Calculated properties

Formula  Space group  Method  Remark  Enthalpy of formation [eV per atom]
Ca2SnTiO6  Amm2  LAK  doubtful: it includes the strain energy of another functional's geometry  -2.92
ordered Hf$_{0.5}$Ti$_{0.5}$VSi$_2$  Pm, no. 6  LAK  doubtful: it includes the strain energy of another functional's geometry  -0.50
orthorhombic DyFe6Ni4Si2  Immm, orthorhombic  GGA-PBE  -  -0.29
ordered Hf$_{0.5}$Zr$_{0.5}$TaO$_4$  Pm, no. 6  SevenNet-0 (machine-learned potential)  -  -2.95